When an O atom (in H2O4Ru; bonded to Ru, and to 2 Si of the surface; one of 2 alike) of reacted RuO4 (split into Ru (on Si), 2 × OH (with H from the slab, on Si) and 2 × O (on Si)) on Si(111):H with a single H on every topmost Si atom (coverage 0.87 per nm²) is calculated with r2SCAN ΔSCF on r2SCAN+rVV10 geometries (remark: not checked against measurements; other products may be lower; less sure, as electrons probably drifted into a level that the hole pulls down), the O 1s CLS vs. Ru-bonded O in gas-phase RuO4 is -3.02 eV and the final-state contribution to the O 1s core-level shift relative to O bonded to Ru in gas-phase RuO4 is -1.48 eV.
When nickel monoaluminide (No. 221) (in uniaxial strain normal to (111), lateral lattice held) is calculated with GGA-PBEsol (remark: past the first instability in r2SCAN), the true tensile stress at 15% strain is 25.7 GPa, the true tensile stress at 18% strain is 26.8 GPa, the true tensile stress at 21% strain is 27.4 GPa, the true tensile stress at 24% strain is 27.7 GPa, the true tensile stress at 27% strain is 27.7 GPa and the true tensile stress at 30% strain is 27.6 GPa.
When a shorted capacitor of polar (Pca21) Hf0.5Zr0.5O2 (001) between O-ended RuO2(100) electrodes (8 cation planes thick, ordered alloy, rutile RuO2 strained to fit the film, abrupt single-domain model, polarization counted from cubic fluorite, polarized from bottom to top, with one O vacancy in the outermost layer at the top interface, one per 79 Å², neutral cell) is calculated with PBEsol on r2SCAN+rVV10 geometries (remark: not checked against measurements; an energy is sensitive to spin; the film became distorted at an interface), the energy of vacancy formation (uncorrected, O2 reservoir at 0 K) is 2.86 eV.
We ran RPBE//rev-vdW-DF2 on CH3CH(CH3)OH* dissociation to CH3CH(CH3)O* and H* on the Ru(0001) surface with 1.9 preadsorbed EtCp ligands per nm² (1.59 nm² cell) (remark: the reactant is unbound in this method, so this means little) and found that its reaction barrier measured from the adsorbed reactant is 0.67 eV.
When fluorite-type PtAl2 (Fm-3m) is calculated with rev-vdW-DF2, the minimum Al-Al distance is 2.964 Å and the minimum Al-Pt distance is 2.567 Å.
We ran HSE06 hybrid DFT on Zr substituting for Mg in magnesium monoxide (No. 225) (remark: less sure for a partly filled d or f shell; the host's gap may be too narrow) and found that its (+/2+) thermodynamic transition level above the valence band edge is 4.89 eV, its (+/2+) thermodynamic transition level below the conduction band edge is 1.65 eV, its (0/+) thermodynamic transition level above the valence band edge is 5.86 eV and its (0/+) thermodynamic transition level below the conduction band edge is 0.68 eV.
We ran harmonic transition-state theory on r2SCAN+rVV10//rev-vdW-DF2 on the reaction MoO(EtCp)* → Mo(EtCp)* + O* on Mo(110) (remark: the same calculation in rev-vdW-DF2 missed its lab check on barriers) and found that its log10 of the forward rate coefficient in s⁻¹ at 200 °C is 3.6, its log10 of the forward rate coefficient in s⁻¹ at 300 °C is 5.3, its log10 of the forward rate coefficient in s⁻¹ at 400 °C is 6.5 and its log10(k_rev/s⁻¹) at 300 °C, per site at unit coverages is 5.1.
We ran scalar-relativistic MP2 on an isolated neutral Ti–Te atom pair (lowest electronic state found, head-on collision, by centre-of-mass energy) (remark: not checked against measurements; less sure, as one determinant describes the pair poorly) and found that its turning-point distance for a collision energy of 30 eV is 1.430 Å.
When F_i in a-In-Ga-Zn-O (In:Ga:Zn = 2:1:2) (at a site where it rests at charge -1 as a fluoride ion, with F bonded to Zn at 2.06 Å, Zn at 2.09 Å, In at 2.37 Å, Fermi level at the conduction band minimum, against ½F2) is calculated with HSE06 hybrid DFT (remark: a learned potential made the glass; not checked against measurements; one site in one model), the formation energy of the defect in the -1 charge state is -2.84 eV.
We ran HISS on Li on Ga's site in beta-Ga2O3 (C2/m) (on the Ga site with 6 O neighbours at a mean 2.00 Å, net spin 1 μB at charge -1 and 0 μB at charge -2, in a metastable form at charge -1) (remark: such values missed their lab check) and found that its emission FWHM at 0 K for electron capture in charge state -1 is 0.62 eV.
When Hf0.5Zr0.5O2:(Ca,Nb) in the polar Pca2₁ phase, on 6.25% and 12.5% of cation sites respectively (stress-free, one quasi-random Hf13Zr13Nb4Ca2O64 cell, uniform polarization reversal with oxygen crossing the cation planes, through Pbcm) is calculated with r2SCAN+rVV10, the V/N_cation at the transition state is 32.88 Å^3 and the calculated E_gap (at the transition state) is 3.2 eV.
We ran optB88-vdW//r2SCAN+rVV10 on the reaction O-H* + Ru(tmm)(CO)3 → O-Ru(CO)3(tmm·H)* (Ru(tmm)(CO)3 = tricarbonyl(trimethylenemethane)ruthenium) at a full inhibitor layer of HCOOH (bound by HCOOH + OH* → CHO2* + H2O; 4.1 per nm²), less one molecule per cell, on a-SiO2 (4.1 OH/nm²) (1.45 nm² cell) (remark: not checked against measurements; one patch of a glass that a learned potential made; the slab has a lower form) and found that its apparent barrier (transition state vs. separated reactants) is 0.57 eV, its activation barrier from the adsorbed state is 1.31 eV, its shift of the transition-state energy by the inhibitor, inhibited less uninhibited surface, each at its best site is 0.67 eV and its E(adsorbed products) − E(separated reactants) is -0.30 eV.
We ran HSE06 hybrid DFT on hexagonal wurtzite Al0.67Sc0.33N with a cation-site Ti fraction of 4.17% and an anion-site C fraction of 4.17% (stress-free, one quasi-random Al30Sc16Ti2C2N46 cell) (remark: not checked against measurements) and found that its lattice constant a is 3.285 Å and its c-axis lattice constant is 4.966 Å.
We ran ωB97M-V//ωB97X-D3(BJ) on gaseous SnBrI3 (name: bromotriiodotin) and found that its energy change of the cation on relaxation from the neutral geometry is -0.65 eV and its anion energy change on optimisation from the neutral molecule's geometry is -0.95 eV.
We ran r2SCAN+rVV10 on lanthanum replacing hafnium paired with a vacancy of oxygen at the 180-degree domain wall on (100) in polar orthorhombic (Pca21) HfO2 (with the tetragonal pattern kept and the polar layers in register, charge +1, defect at (0, 0, 0) and (0.25, -0.25, -0.25) of the non-polar parent's cell, 3-fold O site, one defect per 51 Å² of wall, wall moving with oxygen staying in its cation tetrahedron) (remark: not checked against measurements; depends on the cell's width) and found that its domain-wall motion barrier without the defect, for the same wall area is 0.308 eV.
When an O vacancy at the 180° domain wall on (100) in polar orthorhombic (Pca2₁) HfO2 (with the tetragonal pattern reversed and the polar layers in register, charge 0, defect at (0.25, 0.75, 0.25) of the non-polar parent's cell, 3-fold O site, one defect per 51 Å² of wall) is calculated with HSE06 on r2SCAN+rVV10 geometries (remark: not checked against measurements), the defect energy offset between the two domains, magnitude is 0.001 eV.
We ran r2SCAN meta-GGA on the H interstitial complexed with B substituting for Ga in alpha-gallium mononitride (in its lowest form at each charge) (remark: not checked against measurements) and found that its lowest principal elastic dipole moment at charge +1 and E_F = E_v (positive sign: defect expands the lattice) is -12.9 eV, its elastic dipole tensor, middle principal component, q = +1, E_F at VBM, positive if the defect expands the lattice is -8.7 eV and its largest eigenvalue of the defect force-dipole tensor at charge +1, with the Fermi level at the valence band edge (positive when the defect expands the lattice) is 5.6 eV.
When an O monovacancy complexed with an O monovacancy in α-quartz germanium(IV) oxide (No. 152) (charge +1, spin 1/2, about C1 symmetry, nucleus: O with 2 Ge at 1.73 to 1.77 Å, 3.55 Å from the atom with the most spin) is calculated with HSE06 hybrid DFT (remark: this charge is never the stable one), the spin-up minus spin-down p occupation in the atom's PAW sphere is 0.016 electrons.
When gaseous AlH3(NHMe2)⁺ (doublet, cation of: (dimethylamine)trihydridoaluminium) is calculated with ωB97X-D3(BJ), the maximum bond angle θ(H-Al-N) is 114 deg.
When an isolated pair of neutral Mn and Br atoms (lowest electronic state found, spin-unrestricted) is calculated with scalar-relativistic Hartree-Fock (remark: unlike r2SCAN's), the 2M_S at R = 1.6 Å is 6 and the 2M_S at R = 1.8 Å is 6.
We ran B3LYP-D4/C-PCM on the first transition state in the aqueous cleavage of the Si-O bond of SiF3-OB(OH)3⁻ (a cluster model of borosilicate glass) by acid hydrolysis with H3O⁺ (3 further explicit waters, etchant at 1 mol/L, associative path; at this point: Si-O forms) and found that its d(Si–O) for the bond to the leaving group is 1.570 Å, its magnitude of the unstable-mode frequency is 66 cm⁻¹, its forming Si–O bond distance is 2.467 Å and its ∠(forming bond, bond to LG) is 80 deg.
We ran RPBE//r2SCAN+rVV10 on the reaction La(OiPr)* + Cl* + iPrOH(g) → La(OiPr)2* + HCl(g) at a top La atom (originally bonded to 8 Cl) on LaCl3 surface with (10-10) orientation (1.96 nm² cell) (remark: not checked against measurements) and found that its reaction energy of the ligand's uptake is 1.32 eV.
When gaseous SbH3 (name: antimony trihydride) is calculated with ωB97M-V//ωB97X-D3(BJ), the energy change of the cation on relaxation from the neutral geometry is -0.57 eV.
When the gas-phase dissociation SeCl(OiPr) → Se(OiPr) + Cl is calculated with r2SCAN-D4//ωB97X-D3(BJ) (remark: not checked against measurements), the BDE at 0 K is 2.68 eV.